Simulation summary

TASK on r2SCAN geometries run on ZnO (P63mc) with B on 2.78% of the Zn sites (1.2×10²¹ cm⁻³), periodic array of neutral dopants, at the undoped r2SCAN lattice, no spin-orbit coupling (remark: not checked against measurements) finished: rigid-band E_F − E_CBM of the pure host at equal electron concentration = 1.139 eV, N(E_F) of the undoped host with rigid bands filled to the same electron concentration = 2e+21 per eV per cm³
optB88-vdW//r2SCAN+rVV10 run on SiOCH, modeled as methylated amorphous SiO₂ with 2.8 Si-CH₃ and 1.4 OH per nm², reaction O-H* + CoCp(CO)2 → O-Co(CO)2* + CpH (CoCp(CO)2 = dicarbonyl(cyclopentadienyl)cobalt) at a full inhibitor layer of bis(dimethylamino)dimethylsilane (bound by SiMe2(NMe2)2 + H* → SiC4H12N* + C2H7N; 0.7 per nm²), supercell area of 1.45 nm² (remark: not checked against measurements; one patch of a glass that a learned potential made; the slab may have a lower form) finished: saddle-point energy relative to the isolated reactants = 1.15 eV, reaction barrier from the adsorbed state = 1.89 eV, transition-state energy difference between the inhibited and uninhibited surfaces (inhibited − uninhibited, each at its best site) = 0.34 eV, reaction energy from the separated reactants to the adsorbed products = 0.63 eV, ΔE_rxn (separated reactants → separated products) = 1.75 eV
DFT (r2SCAN) run on amorphous In-Ga-Zn oxide (In:Ga:Zn = 5:1:6), O atom (bonded to 1 In and 3 Zn; 3.08 Å from the defect) at an O vacancy holding one H (charge -1; as H on metal; the missing O was bonded to 2 In and 2 Zn; nearest metals Zn at 1.8 Å, In at 2.0 Å, Zn at 2.3 Å, In at 2.7 Å and In at 3.7 Å) (remark: not checked against measurements; a learned potential made the glass; it may ionize in a larger cell; metals trap two of the electrons, and in HSE06 such forms are almost never as stable as charge +1; without the cell's charged background, about 0.2 eV higher per unit of positive charge; with the core hole its sign may differ) finished: initial-state O 1s binding energy relative to the average for oxygen in the defect-free film = 0.20 eV, ΔE_B(O 1s, initial state) with respect to the same site in the defect-free cell = -0.08 eV
PBEsol ΔSCF on r2SCAN+rVV10 geometries run on pristine rhodium (111) substrate, C atom (in C4H12N2Si; bonded to 3 H and N; one of 4 alike) of reacted SiH2(NMe2)2 (split into C4H12N2Si (on Rh) and 2 × H (on Rh)), adsorbed at an areal density of 1.01/nm² (remark: not checked against measurements; other products may be lower; the hole is probably overscreened in this small cell; a charge-transfer final state, so the main line may lie higher) finished: core-level C 1s binding-energy shift (relative to C bonded to 3 H and N in gaseous SiH2(NMe2)2, after adding the adsorbate-free surface's work function) = 0.11 eV
CCSD(T)//ωB97X-D3(BJ) run on gas-phase dissociative ionization e⁻ + SiMe2(NMe2) → SiMe2⁺ + NMe2 + 2 e⁻ (remark: not checked against measurements) finished: thermodynamic threshold (T = 0 K) = 10.76 eV
hybrid DFT (HSE06) run on cubic Y₂O₃ (space group Ia3̄), fluorine dopant on an oxygen site (F_O), charge 0, spin 1/2, about C1 symmetry, nucleus: Y with 6 O at 2.24 to 2.37 Å, 3.72 Å from the atom with the most spin (remark: this charge is never the stable one) finished: spin density integrated over the atom's Voronoi cell = 0.124 electrons, local s-channel spin population (PAW-sphere projection) = 0.005 electrons, p-orbital spin population in the atom's PAW sphere = 0.020 electrons, N_d↑ − N_d↓ in the atom's PAW sphere = 0.057 electrons, f component of the site's PAW-sphere spin magnetisation = 0.004 electrons
DFT (r2SCAN) run on adsorbed Si atom on Si-terminated RhSi(001) (MnP structure), lowest-energy termination, no surface reconstruction (remark: this method missed its lab check on pure metals' adatoms; its lowest form is Si vacancy plus 2 × Si adatom; a lower form of the defect may exist; this ideal face wouldn't be stable in equilibrium) finished: barrier height for migration along the [010] direction = 0.97 eV, migration barrier along [010] relative to the lowest metastable state on the path = 0.84 eV
B3LYP-D4/C-PCM run on second intermediate in the aqueous cleavage of the Ge-O bond of Ge(OH)3-OH by HF2⁻, 3 further explicit waters, etchant at 1 mol/L, associative path; at this point: adduct finished: interatomic distance r(Ge-O) for the bond to the departing group = 2.000 Å, d(Ge–F) of the new bond = 1.857 Å, angle between the newly bound group and the leaving group at the reaction center = 173 deg
PBE0-D3(BJ)/SMD//B3LYP-D4 with no outer waters run on aqueous conversion of [Ru(HO2)(H2O)5]³⁺ (octahedral, triplet, ligand bound by 1 O, protonated at O) to [Ru(HO2)(H2O)5]³⁺ (octahedral, singlet, ligand bound by 1 O, protonated at O), ligand, in any protonation state: peroxide (remark: not checked against measurements; a structure keeps a stray imaginary mode; a ligand is largely a radical, so the oxidation state is only formal) finished: standard-state Gibbs free energy change (25 °C) = 23.9 kJ mol⁻¹
r2SCAN+rVV10 run on AlN(10-10), with one OH on each top Al and one H on each top N, after replacing 6.5 OH per nm² by Cl, reaction OH(surface) + 1/2 Cl2(g) → Cl(surface) + 1/2 O2(g) + 1/2 H2(g), cell area 0.93 nm² (remark: not checked against measurements; the starting surface has a lower form) finished: ΔE_r averaged over coverage from 0 to this value = 1.49 eV
r2SCAN+rVV10 run on P2O5-SiO2 glass with an atomic ratio Si:P of 8:1 (model composition Si₃₂P₄O₇₄), one Ne atom, at rest in the lowest-energy site of one cell, centered 2.96 Å from the nearest atom of the pristine glass, shortest contact Ne–O 2.97 Å (remark: the glass is a bond-switching model) finished: atoms-in-molecules (AIM) charge on neon = -0.02 e, maximum displacement magnitude among the glass matrix atoms = 0.02 Å, ΔE_strain of the amorphous host = 0.00 eV
B2GP-PLYP-D3(BJ)//ωB97X-D3(BJ) run on gaseous Ru(PF3)2, name: bis(trifluorophosphine)ruthenium (remark: not checked against measurements; a ground state's spin is unsure; spin-contaminated; an electronic state is unsure) finished: vertical electron affinity (VEA) = 1.21 eV